* hexagonal gadolinium oxide in P3̄m1, trigonal: HSEsol largest local spin magnetic moment μ_spin 6.851 μB
* tetragonal ordered ZnSe₀.₅S₀.₅ in P4̄m2, tetragonal, (001) biaxial strain, ε = +1%: PBE+D3(BJ) cell volume per atom 21.1 Å^3/atom
* rhombohedral ordered Si₀.₅Ge₀.₅ in R3̄m, rhombohedral: GFN1-xTB (tight binding) (remark: doubtful: the gap is so narrow that the bands may be crossed or inverted) calculated min. direct gap 0.883 eV
* orthorhombic lithium metathiogermanate (Li₂GeS₃) in Cmc2₁, orthorhombic: MACE-MPA-0+D3(BJ) (machine-learned potential) bulk modulus B 40 GPa
* orthorhombic ordered InP₀.₇₅As₀.₂₅ in Amm2, orthorhombic, under uniaxial strain of -1% in the [001] direction: MACE-MPA-0 (machine-learned potential) strain-induced change in total energy 0.386 meV atom⁻¹, uniaxial stress (+ tensile, − compressive) -0.439 GPa
* TaVN2 in P-6m2: PET-OMAD-S (machine-learned potential) (remark: without LO-TO splitting) ω_max(Γ) 639 1/cm
* monoclinic titanium orthosilicate (TiSiO₄) in C2, monoclinic: rigid-ion Morse (force field) cell volume per atom 20.0 Å^3/atom
* ZrTi3Si4 in Pm: DFT-PBEsol density 4.722 g/cm3, mean distance to the closest neighbouring atom 2.498 angstrom, lattice parameter along the a axis 5.057 angstrom, cell length b 3.660 angstrom, cell length c 6.597 angstrom, β angle of the conventional unit cell 90.66 deg
* tetragonal ordered Hf₀.₂₅Ti₀.₂₅Zr₀.₅O₂ in I4̄2m, tetragonal, (001) biaxial strain, ε = +0.75%: DFT-r2SCAN (remark: without LO-TO splitting) ω_max(Γ) 741 1/cm
* cubic YHF in F4̄3m, cubic, under an applied pressure of 12 GPa: DFT-r2SCAN cell volume per atom 11.8 Å^3/atom
* monoclinic ZrTa₃Si₄ in Pm, monoclinic: PET-OMAD-S (machine-learned potential) (remark: without LO-TO splitting) ω_max(Γ) 430 1/cm
* orthorhombic Zn₃B₂VO₈ in Pmc2₁, orthorhombic: DFT-r2SCAN calculated gap between occupied and unoccupied bands at the sampled k-points (may overestimate the band gap, reported as 0 below 0.1 eV) 1.03 eV
* Ge2Si in C2/m, +0.5% biaxial strain in the (001) plane: SCAN strain-induced change in total energy 0.558 meV atom⁻¹, ⟨σ∥⟩ (tension positive) 0.859 GPa
* HfCrN in Cmmm: DFT-r2SCAN electronic density of states near the Fermi level (within about 0.2 eV) 0.624 states/eV per atom, spin polarisation near the Fermi level 16.32 %, largest local spin magnetic moment μ_spin 1.942 μB
* monoclinic ZrPtS₂Se₂ in C2/m, monoclinic, (100) biaxial strain, ε = -0.5%: CHGNet 0.3.0+D3(BJ) (machine-learned potential) strain-induced change in total energy 0.206 meV atom⁻¹, ⟨σ∥⟩ (tension positive) -0.280 GPa
* Gd3MnB7 in Cmcm: PBE+U lattice parameter along the a axis 3.450 angstrom, cell length b 16.01 angstrom, cell length c 9.413 angstrom